Within PBEsol on HSE06 geometries, a Ga dangling bond (backed by three N) (charge +1; 1.1 Å into the GaN from the interface at the Ga face (0001) of GaN; nearest its centre are Ga at 0.0 Å, N at 1.9 Å and N at 1.9 Å) in a stack of SiO2 on polar-face GaN (remark: atoms' shifts narrowly missed their lab check; one small model of the interface) is found to have an initial-state Ga 2p binding-energy shift caused by the defect (one atom 3.1 Å from the defect's centre) of 0.56 eV, an initial-state Ga 2p binding-energy shift caused by the defect (mean over 4 atoms 3.2 Å from the defect's centre, the lower in value of 2 sorts there) of 0.49 eV, an initial-state Ga 2p binding-energy shift caused by the defect (one atom 3.2 Å from the defect's centre, the higher in value of 2 sorts there) of 0.54 eV, an initial-state O 1s binding-energy shift caused by the defect (one atom 3.4 Å from the defect's centre) of 0.56 eV, an initial-state O 1s binding-energy shift caused by the defect (one atom 3.5 Å from the defect's centre) of 0.50 eV and an initial-state N 1s binding-energy shift caused by the defect (one atom 3.6 Å from the defect's centre) of 0.40 eV. An O vacancy with added 2 H (charge +4; 2.5 Å into the β-Ga2O3 from the interface; nearest its centre are O at 1.6 Å, Ga at 1.8 Å and O at 1.9 Å) in a stack of amorphous-Al2O3/β-Ga2O3(-201) stack was studied in PBEsol on HSE06 geometries (remark: atoms' shifts narrowly missed their lab check; one small model of the interface; the glass has partly ordered; includes a wider rearrangement of the stack; atoms move off their sites; the passivant doesn't stay bonded at the defect), where its initial-state Ga 2p binding-energy shift caused by the defect (one atom 2.9 Å from the defect's centre, the lower in value of 2 sorts there) equals 1.04 eV, its initial-state Ga 2p binding-energy shift caused by the defect (one atom 2.9 Å from the defect's centre, the higher in value of 2 sorts there) equals 1.22 eV, its initial-state O 1s binding-energy shift caused by the defect (one atom 2.9 Å from the defect's centre) equals 1.27 eV, its initial-state O 1s binding-energy shift caused by the defect (one atom 3.2 Å from the defect's centre) equals 1.00 eV, its initial-state Ga 2p binding-energy shift caused by the defect (one atom 3.3 Å from the defect's centre, the lower in value of 2 sorts there) equals 1.39 eV and its initial-state Ga 2p binding-energy shift caused by the defect (one atom 3.3 Å from the defect's centre, the higher in value of 2 sorts there) equals 2.00 eV.